harmonic transition-state theory on RPBE//rev-vdW-DF2 run on dissociation of adsorbed NH3 into NH2* and H* on Rh(211) bearing 1.7 hexafluoroacetylacetonate per nm², 1.78 nm² cell, hfac: hexafluoroacetylacetonate (remark: the layer has a lower arrangement that the search missed; the search may have missed a lower arrangement of the layer; any barrier to entering the layer is left out) finished: base-10 logarithm of the reaction probability per incident gas molecule at 300 °C, if not blocked by the layer = -4.2
harmonic transition-state theory on r2SCAN+rVV10//rev-vdW-DF2 run on elementary step Ir(CH2CHCH2)(CO)3* → Ir(CO)3* + CH2CHCH2* over Ir(111) in the presence of 5.6 preadsorbed CO species per nm², 1.61 nm² cell (remark: the same calculation in rev-vdW-DF2 missed its lab check on clean surfaces' barriers; the barrier may be far too high, as the path may not begin at the reactant's lowest pose; may be too fast, as any rise to the separated fragments isn't counted) finished: base-10 logarithm of the reaction probability per incident gas molecule at 300 °C, if not blocked by the layer = 0.0
harmonic transition-state theory on RPBE//rev-vdW-DF2 run on SiH3SiH2SiH2–H bond-breaking step Si3H8* → SiH3SiH2SiH2* + H* on Si-terminated TaSi2(10-12) with 7.9 CH3O nm⁻² preadsorbed, 1.53 nm² cell (remark: the layer has a lower arrangement that the search missed; the surface itself rearranges; counts from the reactant's rearranged layer; the top may be too high, as its layer is in a higher form than the reactant's; the search may have missed a lower arrangement of the layer; may include a further rebuilding of the surface; getting through the layer probably has a higher barrier) finished: base-10 logarithm of the reaction probability per incident gas molecule at 300 °C, if not blocked by the layer = -28.3
harmonic transition-state theory on r2SCAN+rVV10//rev-vdW-DF2 run on reaction Ru(CH2CHCH2)2(cod)* → Ru(cyclo[CCH2CH2CHCHCH2CH2CH])(CH2CHCH2)2* + H* on Ru(0001) precovered with 7.5 CO per nm², 1.59 nm² cell, cod: 1,5-cyclooctadiene (remark: the same calculation in rev-vdW-DF2 missed its lab check on clean surfaces' barriers; the barrier may be too high, as the path starts above the reactants' lowest state; any barrier to entering the layer is left out; may be too fast, as any rise to the separated fragments isn't counted) finished: base-10 logarithm of the reaction probability per incident gas molecule at 300 °C, if not blocked by the layer = -0.1